[SevenNet-l3i5 (machine-learned potential)] Sc3Cu2Ag3 in P-62m: stiffness matrix element C44 = 26.64 GPa, Poisson's ratio νH in the Hill approximation = 0.356, longitudinal acoustic velocity (polycrystalline average) = 4.180 km s⁻¹, aggregate shear-wave velocity VS = 1.976 km s⁻¹, ΘD (elastic) = 249.7 K
[PBEsol+SOC] Fe2CuAlC in P4/mmm: theoretical Eg = 0.00 eV
[r2SCAN] L11 PtCu in R-3m, -0.5% uniaxial strain along [11-20]: DOS within ~0.2 eV of EF = 0.388 states/eV per atom, avg. Fermi velocity vF = 8.065 10⁵ m/s, strain energy Es = 0.320 meV atom⁻¹, axial stress under uniaxial loading (tensile positive) = -1.361 GPa
[r2SCAN] ScNi2Pt2Au in Imm2, +2.4% biaxial strain in the (001) plane: unit cell dimension a = 4.980 Å, unit-cell parameter b = 5.419 Å, unit-cell parameter c = 6.798 Å, density = 13.57 g/cc, average nearest-neighbour interatomic distance = 2.592 Å, minimum first-shell coordination distance d_min of Sc = 2.840 Å
[HSEsol] Sr2Au2Bi in Cmmm: mean atomic volume = 27.5 Å3/atom
[HSE06] Mg4SSe3 in Pmm2: theoretical Eg = 3.62 eV
[HSE06] CsLaCdTe3 in Cmcm, -0.75% uniaxial strain along [100]: theoretical Eg = 2.46 eV
[MACE-MPA-0 (machine-learned potential)] FeCd2Al3Ga3 in P-62m: mean atomic volume = 17.5 Å3/atom
[PBEsol] Zr4PtCu in I422: mean atomic volume = 19.0 Å3/atom
[r2SCAN] Au6In5Bi in R32, +4.5% uniaxial strain along [1-100], other dimensions held: DOS within ~0.4 eV of EF = 0.371 states/eV per atom, strain energy Es = 13.77 meV atom⁻¹, axial stress under uniaxial loading (tensile positive) = 4.167 GPa
[GW (G0W0@PBE)] InAl2As3 in Imm2: theoretical Eg = 1.89 eV
[r2SCAN] Ba3Al2O6 in I4/mmm: theoretical smallest direct gap = 1.945 eV